At the DFT-PBEsol level, Zr4Fe2IrRh (P4/mmm) shows a formation energy of -0.52 eV per atom.
According to AM05, SrPdS (I4_1md) (remark: doubtful: it includes the strain energy of another functional's geometry) has a formation energy of -1.18 eV per atom.